{"formula": "dangling bond of Ge3≡Ge• type near the Ge(001)/SiO2 interface", "case": "0.7 Å into the Ge from interface 1, Fermi level at the VBM of Ge, against H2 molecules", "xc": "HISS", "remark": "one site in one model; not checked against measurements", "formation energy from the H-passivated site (charge +1) [eV]": 1.26, "formation energy from the H-passivated site (charge 0) [eV]": 0.93, "formation energy from the H-passivated site (charge -1) [eV]": 1.16}